Computed values

formula, symmetry, functional, result, experiment
F6InKZr, P-31c, r2SCAN shifted to the HSE06 gap, refractive index at long wavelengths 1.60; electronic permittivity 2.55; refractive index at 589 nm 1.63; birefringence at long wavelengths 0.028; birefringence at 589 nm 0.047; Abbe number 25, -
Ru2HfSi, Fm-3m, r2SCAN shifted to the HSE06 gap, refractive index at long wavelengths 4.70; electronic permittivity 22.1; refractive index at 589 nm 5.41; onset of direct absorption at 1 per μm 0.91 eV; calculated onset above band gap 0.07 eV; onset of direct absorption at 10 per μm 1.71 eV, -
(NH4)2SO3·H2O, P21/c, r2SCAN+rVV10 shifted to the HSE06 gap, refractive index at long wavelengths 1.53; electronic permittivity 2.34; refractive index at 589 nm 1.54; birefringence at long wavelengths 0.014; birefringence at 589 nm 0.015; Abbe number 57, "refractive index = 1.515 (monoclinic, at 589 nm, single value listed)"
Li6NpO6Rb, R-3m, r2SCAN shifted to the HSE06 gap, refractive index at long wavelengths 1.80; electronic permittivity 3.23; refractive index at 589 nm 1.83; birefringence at long wavelengths 0.059; birefringence at 589 nm 0.063; Abbe number 37, -
ClCsI2Pb, P4/mmm, r2SCAN+rVV10 shifted to the HSE06 gap, refractive index at long wavelengths 2.20; electronic permittivity 4.85; refractive index at 589 nm 2.54; birefringence at long wavelengths 0.308; birefringence at 589 nm 0.612; onset of direct absorption at 1 per μm 1.91 eV, -
Fe6O15Sr4Y2, Fmm2, r2SCAN+U shifted to the HSE06 gap, refractive index at long wavelengths 2.20; electronic permittivity 4.84; refractive index at 589 nm 2.23; birefringence at long wavelengths 0.153; birefringence at 589 nm 0.154; onset of direct absorption at 1 per μm 1.54 eV, -
Cd2O7V2, C2/m, r2SCAN shifted to the HSE06 gap, refractive index at long wavelengths 2.07; electronic permittivity 4.27; refractive index at 589 nm 2.14; birefringence at long wavelengths 0.096; birefringence at 589 nm 0.100; Abbe number 20, -
GaPaS4, I41/amd, r2SCAN shifted to the HSE06 gap, refractive index at long wavelengths 2.91; electronic permittivity 8.49; refractive index at 589 nm 3.84; birefringence at long wavelengths 0.160; birefringence at 589 nm 0.103; onset of direct absorption at 1 per μm 1.86 eV, -